{"formula": "gaseous PtOCl2", "case": "name: dichlorooxoplatinum", "xc": "PBE0-D3(BJ)//ωB97X-D3(BJ)", "remark": "not checked against measurements; a ground state's spin is unsure", "adiabatic ionisation potential (AIP) [eV]": 9.82, "electron affinity at the fixed neutral geometry [eV]": 3.45, "AEA [eV]": 3.65}
{"formula": "gaseous IrBr4", "case": "name: iridium tetrabromide", "xc": "ωB97M-V//ωB97X-D3(BJ)", "remark": "not checked against measurements; a ground state's spin is unsure", "adiabatic ionisation potential (AIP) [eV]": 8.90, "AEA [eV]": 4.58}
{"formula": "gaseous Zr(NEt2)2", "case": "name: bis(diethylamido)zirconium", "xc": "B2GP-PLYP-D3(BJ)//ωB97X-D3(BJ)", "remark": "not checked against measurements; a ground state's spin is unsure", "adiabatic IP (cation undergoes rearrangement) [eV]": 4.88}
{"formula": "gaseous Si2", "case": "name: disilicon", "xc": "r2SCAN-D4//ωB97X-D3(BJ)", "adiabatic ionisation potential (AIP) [eV]": 7.83}
{"formula": "gaseous CuF(NH2)", "case": "name: amidofluorocopper", "xc": "ωB97M-V//ωB97X-D3(BJ)", "remark": "not checked against measurements; a ground state's spin is unsure", "adiabatic ionisation potential (AIP) [eV]": 9.86}
{"formula": "gaseous MoO", "case": "name: molybdenum monoxide", "xc": "PBE0-D3(BJ)//ωB97X-D3(BJ)", "remark": "a ground state's spin is unsure", "adiabatic ionisation potential (AIP) [eV]": 7.63}
{"formula": "gaseous IrI2", "case": "name: iridium diiodide", "xc": "ωB97M-V//ωB97X-D3(BJ)", "remark": "not checked against measurements; a ground state's spin is unsure", "adiabatic ionisation potential (AIP) [eV]": 9.14}
{"formula": "gaseous GaClBr2", "case": "name: dibromochlorogallium", "xc": "PBE0-D3(BJ)//ωB97X-D3(BJ)", "remark": "not checked against measurements", "adiabatic ionisation potential (AIP) [eV]": 10.35, "electron affinity at the fixed neutral geometry [eV]": 0.75, "AEA [eV]": 2.02, "vertical detachment energy (VDE) of the anion [eV]": 3.18}